First-principles data

B2AsP [I-42d], temperature: 300; Boltzmann equation in the hybrid HSE06; average lattice thermal conductivity at 300 K from the Boltzmann transport equation (HSE06): 297.70 W/m-K; smallest principal value of the HSE06 BTE lattice thermal conductivity tensor at 300 K: 296.32 W/m-K; HSE06 Boltzmann-transport lattice thermal conductivity anisotropy (highest/lowest direction) at 300 K: 1.01; mean relative phonon linewidth at 300 K (BTE, HSE06): 0.10 %; wave-like tunneling fraction of κ_L at 300 K from the Boltzmann transport equation with HSE06: 0.09 %